Sc2Ni5As3 (Cmc21); r2SCAN; shortest Ni–As distance: 2.28 Å; shortest Sc–As distance: 2.72 Å; shortest Sc–Ni distance: 2.73 Å
monoclinic La4Ni2Cu (Cc); r2SCAN; shortest Ni–Cu distance: 2.61 Å; shortest La–Ni distance: 2.63 Å
orthorhombic Sr2CaGa4 (Immm); r2SCAN; first-neighbor distance r(Ga–Ga): 2.44 Å; shortest Sr–Ga distance: 3.26 Å; shortest Ca–Ga distance: 3.38 Å
K2CeScTe4 (P2/m); r2SCAN+rVV10; shortest Sc–Te distance: 2.98 Å; shortest Ce–Te distance: 3.17 Å; shortest K–Te distance: 3.41 Å
triclinic ZnSnF4 (P-1); r2SCAN; shortest Zn–F distance: 1.99 Å; shortest Sn–F distance: 2.10 Å
UCr5P3 (P21/m); r2SCAN; shortest Cr–P distance: 2.34 Å; shortest U–P distance: 2.88 Å
tetragonal K4NiO4 (P4_2/nmc); r2SCAN+U; shortest Ni–O distance: 1.82 Å; shortest K–O distance: 2.73 Å
tetragonal Hf2VPt (P4/mmm); r2SCAN; shortest Hf–V distance: 2.86 Å; shortest Hf–Pt distance: 2.87 Å
tetragonal Y2Rh5P2 (P4/mmm); r2SCAN; shortest Rh–P distance: 2.28 Å; shortest Y–Rh distance: 2.88 Å
tetragonal HfTiZn2 (P4/mmm); r2SCAN; shortest Hf–Zn distance: 2.84 Å; shortest Ti–Zn distance: 2.84 Å
orthorhombic C4H8AgNO2S (P2_12_12_1); r2SCAN+rVV10; shortest N–H distance: 1.02 Å; shortest C–H distance: 1.09 Å; shortest C–O distance: 1.24 Å; shortest C–S distance: 1.80 Å; shortest Ag–O distance: 2.18 Å
orthorhombic SrPt2In4 (Pnma); r2SCAN; shortest Pt–In distance: 2.75 Å; shortest Sr–In distance: 3.27 Å
monoclinic Ag2CdPdF6 (C2/m); r2SCAN; shortest Pd–F distance: 1.96 Å; shortest Cd–F distance: 2.15 Å; shortest Ag–F distance: 2.27 Å
rhombohedral Sr3LaPt8 (R3m); r2SCAN; first-neighbor distance r(Pt–Pt): 2.75 Å; shortest Sr–Pt distance: 3.21 Å; shortest La–Pt distance: 3.22 Å
orthorhombic K4Cu3MgF12 (Cmmm); r2SCAN+U; shortest Cu–F distance: 1.93 Å; shortest Mg–F distance: 1.94 Å; shortest K–F distance: 2.77 Å
orthorhombic Na2CoS2 (Ibam); r2SCAN; shortest Co–S distance: 2.30 Å; shortest Na–S distance: 2.79 Å
tetragonal YMg4Pd5 (P4/mmm); r2SCAN; shortest Mg–Pd distance: 2.75 Å; shortest Y–Pd distance: 2.99 Å
tetragonal Cs2SrPa2S7 (I4/mmm); r2SCAN+rVV10; shortest Pa–S distance: 2.49 Å; shortest Sr–S distance: 3.45 Å; shortest Cs–S distance: 3.52 Å
rhombohedral Hf3NbAl8 (R3m); r2SCAN; first-neighbor distance r(Al–Al): 2.60 Å; shortest Hf–Al distance: 3.03 Å; shortest Nb–Al distance: 3.05 Å
monoclinic Y6Sn2BiSe3 (C2/m); r2SCAN+rVV10; shortest Y–Se distance: 2.95 Å; shortest Y–Sn distance: 2.99 Å; shortest Y–Bi distance: 3.06 Å
Fe3W4N8 (C2/m); r2SCAN; shortest Fe–N distance: 2.03 Å; shortest W–N distance: 2.05 Å
orthorhombic FrBiHgTe3 (Cmcm); r2SCAN+rVV10; shortest Hg–Te distance: 2.81 Å; shortest Bi–Te distance: 3.14 Å; shortest Fr–Te distance: 3.91 Å
orthorhombic BaPdZn2 (Cmcm); r2SCAN; shortest Pd–Zn distance: 2.59 Å; shortest Ba–Pd distance: 3.09 Å
monoclinic Mg2Rh3Ir3B4 (Pm); r2SCAN; shortest Ir–B distance: 2.14 Å; shortest Rh–B distance: 2.15 Å; shortest Mg–Ir distance: 2.80 Å; shortest Mg–Rh distance: 2.81 Å